DFT results

| Compound | Space group | Case | Functional | Remark | Result |
|---|---|---|---|---|---|
| ScAgS2 | P-3m1, trigonal | - | BEEF-vdW | - | elastic Debye temperature θ_D 210.8 K |
| WZ indium monophosphide | - | biaxially strained by -1.6% in the (11-20) plane | CHGNet 0.3.0 (machine-learned potential) | - | strain energy 1.091 meV atom⁻¹; direction-averaged in-plane stress σ_ip (positive for tension) -0.374 GPa |
| ZrCoNiZn | F-43m, cubic | uniaxial [111] strain of +1% | PBEsol | - | theoretical band gap E_g 0.0 eV |
| CuAl | Pm-3m, cubic | biaxially strained by +1.6% in the (001) plane | LDA | doubtful | strain energy -4.472 meV atom⁻¹ |